Simulation summary

r2SCAN+rVV10 gives In(NMe2)3 adsorbed on bare wurtzite ZnO(10-10) (coverage 0.54 per nm², intact) a slab deformation energy of 1.75 eV, an E_def(adsorbate) of 1.88 eV, a ΔE_int of the deformed adsorbate and slab of -8.13 eV and a ΔE_c,nl on adsorption (nonlocal dispersion term) of -0.91 eV.

HSE06 ΔSCF on r2SCAN+rVV10 geometries predicts that a Si atom (in C8H11O2Si; bonded to 2 O and C, and to O of the surface) of reacted SiPh(OMe)3 (split into C8H11O2Si (on O) and CH3O (on Si)) on SiO2 (amorphous, dried, strained and exposed Si, free OH: 1.4/nm²) (areal coverage of 0.69 per square nanometer) (remark: not checked against measurements; one small patch, and a learned potential made the glass; the surface is metastable, as it has a lower form; other products may be lower) has a core-level Si 2p3/2 binding-energy shift (relative to Si bonded to 3 O and C in gaseous SiPh(OMe)3) of -0.37 eV.

transition-state theory with Eckart tunneling on PW6B95-D3(BJ)//ωB97X-D3(BJ) gives the gas-phase formation of Mo(SiH3)I3 and HI from MoI4 and SiH4 by silylation (remark: not checked against measurements) a log₁₀ of the rate coefficient in cm³ molecule⁻¹ s⁻¹ at 100 °C in the high-pressure limit of -29.5, a log₁₀ of the rate coefficient in cm³ molecule⁻¹ s⁻¹ at 200 °C in the high-pressure limit of -25.7, a log₁₀ of the rate coefficient in cm³ molecule⁻¹ s⁻¹ at 300 °C in the high-pressure limit of -23.2 and a log₁₀ of the rate coefficient in cm³ molecule⁻¹ s⁻¹ at 400 °C in the high-pressure limit of -21.5.

transition-state theory on RPBE//r2SCAN+rVV10 gives the etch step (*Si)GeH(OH)2 → *Si(OH) + GeH(OH)(g) (GeH(OH) leaving) on Si(111), with one H on each top Si atom (1.15 nm² cell) (remark: r2SCAN+rVV10 missed its lab check on barriers) a log10 rate constant for passage through the transition state (s⁻¹, T = 25 °C) of -6.5, a log10 rate constant for passage through the transition state (s⁻¹, T = 250 °C) of 1.7 and a log10 rate constant for passage through the transition state (s⁻¹, T = 600 °C) of 6.0.